Simulation summary

compound	symmetry	case	method	remark	A_iso(⁶⁹Ga) [MHz]	Ga-69 dipolar hyperfine constant A_dip (A∥ = A_iso + 2A_dip) [MHz]
wurtzite GaN	P6_3mc	Mn_Ga-S_N associate, charge 0, spin 5/2, about Cs symmetry, nucleus: Ga with 4 N at 1.91 to 1.97 Å, 3.3 Å from the atom with the most spin	r2SCAN on HSE06 geometries	the isotropic part lacks core polarization; in a test radical the isotropic part was over 25% off the all-electron value	11.4	0.80